Calculated properties

Li substituting for Be (Li_Be) in monoclinic Be2Si2AsP3 (space group C2, no. 5) was studied in r2SCAN with HSE06 band edges, where its (0/-) level relative to the valence band maximum equals 0.06 eV and its (0/-) level's depth below the conduction band minimum equals 1.62 eV. Interstitial Ru in rhombohedral BaTiO3 (space group R3m) was studied in r2SCAN with HSE06 band edges (remark: further charges may be stable), where its (4+/3+) level relative to the valence band maximum equals 1.39 eV, its (4+/3+) level's depth below the conduction band minimum equals 2.57 eV, its (3+/2+) level relative to the valence band maximum equals 1.91 eV, its (3+/2+) level's depth below the conduction band minimum equals 2.05 eV, its (2+/+) level relative to the valence band maximum equals 2.12 eV and its (2+/+) level's depth below the conduction band minimum equals 1.84 eV. Within PBE0, B on Si's site next to a vacancy of O in HfSiO4 (space group I41/amd) is found to have a (2+/+) level relative to the valence band maximum of 0.52 eV, a (+/0) level relative to the valence band maximum of 5.27 eV and a (0/-) level relative to the valence band maximum of 6.01 eV. Within hybrid DFT (HSE06), the La-F pair (La_Al–F_O) in corundum (Al2O3) (remark: the host may rearrange around F_O–La_Al(+3)) is found to have a (3+/2+) level relative to the valence band maximum of 0.04 eV and a (3+/2+) level's depth below the conduction band minimum of 8.07 eV. Within r2SCAN with HSE06 band edges, H at an interstitial site (H_i) in tetragonal BiAl2S4 (space group P4/nnc, no. 126) is found to have a (+/-) level relative to the valence band maximum of 2.22 eV and a (+/-) level's depth below the conduction band minimum of 1.15 eV. C on O's site next to S on O's site in monoclinic HfO2 (space group P21/c) was studied in DFT (r2SCAN) (remark: C_O–S_O(+4) may not be converged; a level of C_O–S_O may be missing), where its (4+/2+) level relative to the valence band maximum equals 1.67 eV. The Ca-Be pair (Ca_Al–Be_Al) in 2H-AlN was studied in PBE0, where its (0/-) level relative to the valence band maximum equals 1.47 eV and its (-/2-) level relative to the valence band maximum equals 2.47 eV. A Ga interstitial (Ga_i) in 3R-CuGaO2 was studied in hybrid DFT (HSE06) (remark: further charges may be stable), where its (2+/+) level relative to the valence band maximum equals 0.63 eV and its (2+/+) level's depth below the conduction band minimum equals 1.82 eV.